* pyrite-type SnO2: MS1 calculated band-gap energy 1.27 eV; vs experimental value: SnO2 (tetragonal): band gap 3.6 eV (bulk value)
* Mg2Ba2SeS3 (#25): r2SCAN calculated band-gap energy 2.59 eV